Formula, Symmetry, Theory, Effective mass of electrons [m0]
orthorhombic Cs-Li-Bi compound CsLi2Bi, Pmmn, DFT-PBEsol, 0.13